HSE gives magnesium on the gallium site near the Al₂O₃/GaN(0001) interface (distance from interface 1 6.2 Å, within GaN, (0001) Ga-face in contact with Al₂O₃) (remark: one site in one model; this method missed its lab check) a transition level above valence band of GaN (0/-1) of 0.09 eV.
TASK gives a near-interface N vacancy complexed with 2 H atoms for Si₃N₄ on the polar faces of GaN (distance from interface 1 1.4 Å, within GaN, (0001) Ga-face in contact with Si₃N₄) (remark: one site in one model; a metastable level in HSE06; its depth differs with its charge; the same calculation in HSE06 missed its lab check) a transition level above valence band of GaN (0/-1) of 2.76 eV.
TASK predicts that interstitial O near the interface of HfO2 on GaN(0001) (4.4 Å into the amorphous HfO2 from interface 2, the N face, (000-1), of GaN against HfO2, bonded to 3 Hf + 1 O at charge 0, bonded to 4 Hf at charge -2) (remark: one site in one model; includes a wider rearrangement of the stack; not converged with the cell's size; the same calculation in HSE06 missed its lab check) has a transition level above valence band of GaN (0/-2) of 0.45 eV.
TASK gives vacant O site near the boundary between SiO₂ and GaN(11̄00) (0.7 Å from interface 1 on the amorphous SiO₂ side) (remark: one site in one model; one charge is only metastable; the same calculation in HSE06 missed its lab check) a transition level above valence band of GaN (+2/+1) of -0.08 eV.
HSE gives a near-interface H interstitial at Al₂SiO₅ on GaN(0001) (N-face (0001̄) GaN/Al₂SiO₅ interface 2, 0.3 Å on the GaN side, bonded to 1 N in charge state +1, to 1 Si in charge state -1) (remark: one site in one model; this method missed its lab check) a transition level above valence band of GaN (+1/-1) of 3.09 eV, a transition level below conduction band of GaN (+1/-1) of 0.12 eV, a transition level above valence band of amorphous Al2SiO5 (+1/-1) of 4.04 eV and a transition level below conduction band of amorphous Al2SiO5 (+1/-1) of 1.68 eV.